Calculated properties

Ba2NiPt2 in No. 164 by PET-OMat-S (machine-learned potential) -> energy relative to the composition-weighted average of Ba2Ni3 and Ba2Pt3 in their P-3m1 forms -46.36 meV/atom
Ba2Ni2Pt in No. 164 by LAK (remark: doubtful: it includes the strain energy of another functional's geometry) -> energy relative to the composition-weighted average of Ba2Ni3 and Ba2Pt3 in their P-3m1 forms -96.20 meV/atom